Computed values

a-InGaZnO$_4$ (cooling rate 3 K/ps), O atom (bonded to 1 In and 3 Zn at 1.94 to 2.11 Å), defect-free, quenched sample 7 | HSE06 on r²SCAN geometries (remark: such values missed their lab check; a learned potential made the glass) | quadrupole coupling C_Q of ¹⁷O: -1.89 MHz